DFT results

Q: What does r2SCAN give for berlinite (aluminum phosphate) (P3$_{1}$21, no. 152)?
A: The density-of-states mass of conduction electrons is 0.51 mₑ, the effective density of states in the conduction band at room temperature is 9.2e+18 per cm³, the energy distance from the lowest conduction band to the next is 1.26 eV, the hole effective mass m$_{h}$* is 7.4 mₑ, the valence band DOS mass is 13 mₑ and the valence band effective density of states N$_{v}$ at room temperature is 1.2e+21 per cm³.